Computed values

formula	system	theory	remark	distance between the attacked Si and the leaving O [Å]	d(Si–Br) between the attacked atom and the Br from the molecule [Å]	separation of the migrating hydrogen from the molecule-derived bromine [Å]	interatomic distance between the departing O and the migrating H [Å]
organosilicate glass (SiCOH) with one methyl group to each Si (modelled as Si22C22O33H66)	reaction Si-O + HBr → Si-Br + H-O of one molecule with one Si-O bond, at one 1.63 Å bond picked as typical, with the attacked Si bonded to 3 O and 1 C, and the leaving O to 2 Si at an angle of 130° to the bond, with the molecule beside it, before it reacts	r2SCAN+rVV10	the glass is a bond-switching model	1.65	4.35	1.45	1.79